Within r2SCAN + Landauer transport, Al at the grain boundary of a Σ13 (431)[$\bar{1}$11] symmetric tilt bicrystal of bcc Mo (on Mo sites, solute coverage 3.95 atoms/nm²) (remark: this method missed its lab check on pure metals' clean boundaries; may not be converged) is found to have a specific resistance added to the clean boundary's of 0.278 fΩ m², a specific resistance of 1.09 fΩ m², a mean electron reflection probability of 56.3 % and a Landauer conductance per area of 0.5170 ×10¹⁵ S/m².
Within PBEsol + Landauer transport, Co at the Σ11 (113) symmetric tilt boundary about [1$\bar{1}$0] in fcc Cu (on Cu sites, solute coverage 1.18 atoms/nm²) (remark: the same calculation in r2SCAN missed its lab check on pure metals' clean boundaries; the solute hardly binds there; the solute's site lies off the boundary plane; the functionals differ widely on the added resistance; what a magnetic solute adds depends strongly on the functional; may not be converged) is found to have a specific resistance added to the clean boundary's of 0.0992 fΩ m², a specific resistance of 0.164 fΩ m², a mean electron reflection probability of 15.7 % and a Landauer conductance per area of 0.9574 ×10¹⁵ S/m².
Within PBEsol + Landauer transport, O at the symmetric (11$\bar{2}$1)[1$\bar{1}$00] tilt GB in Ru (hcp) (interstitial site, solute coverage 4.77 atoms/nm²) (remark: the same calculation in r2SCAN missed its lab check on pure metals' clean boundaries; the solute changed the boundary's structure) is found to have a specific resistance added to the clean boundary's of 0.336 fΩ m², a specific resistance of 0.734 fΩ m², a mean electron reflection probability of 53.4 % and a Landauer conductance per area of 0.7280 ×10¹⁵ S/m².